DFT results

[r2SCAN+rVV10] Ir(111) with one fcc-bound O atom per four top-layer Ir atoms (2×2 periodicity), surface O atom (bonded to 2 Ir, and to Si of the adsorbate; 0.5 Å above the adsorbate-free surface's top heavy atom) beside intact adsorbed SiH2, coverage = 0.98/nm2 (remark: at best metastable, as a reacted form is lower; a bond of the surface opens): oxygen–iridium bond length = 2.18 Å, O(surface)-Si(adsorbate) bond distance = 1.70 Å